First-principles data

According to r²SCAN, LiBiO2 [Pccm, No. 49] has a hole mass in the heaviest direction of 5.63 mₑ, a holes' distance to the next band at their edge of 0.28 eV, an electrons' least distance to the next band, among the states near their edge of 0.05 eV and a holes' least distance to the next band, among the states near their edge of 0.06 eV.
At the r²SCAN level, coesite (SiO2) [C2/c] shows a hole mass in the heaviest direction of 9.04 mₑ, a holes' distance to the next band at their edge of 0.08 eV, an electrons' least distance to the next band, among the states near their edge of 2.56 eV, a holes' least distance to the next band, among the states near their edge of 0.04 eV, a distance from the electrons' edge to the other spin's of 0.00 eV and a distance from the holes' edge to the other spin's of 0.00 eV.
At the r²SCAN level, Cu2SiSe3 [Cc] shows a hole mass in the heaviest direction of 2.66 mₑ, a holes' distance to the next band at their edge of 0.11 eV, an electrons' least distance to the next band, among the states near their edge of 0.75 eV, a holes' least distance to the next band, among the states near their edge of 0.07 eV and a mean mass of the heavier carrier of 0.63 mₑ.
At the r²SCAN level, PbSb2O6-type strontium metaantimonate shows a hole mass in the heaviest direction of 8.22 mₑ, a holes' distance to the next band at their edge of 0.42 eV, an electrons' least distance to the next band, among the states near their edge of 2.89 eV and a holes' least distance to the next band, among the states near their edge of 0.09 eV.